## BaRhPd2Ga4 (space group R-3m), (11-20) surface, 4.2 Å thick film
DFT (PBEsol) results
D(E) averaged from about 0.2 eV below to about 0.2 eV above EF: 0.696 states/eV per atom

## Pt3Au (space group Pmmm), (110) surface, 4.6 Å film
r2SCAN+SOC results
remark: doubtful
D(E) averaged from about 0.2 eV below to about 0.2 eV above EF: 1.380 states/eV per atom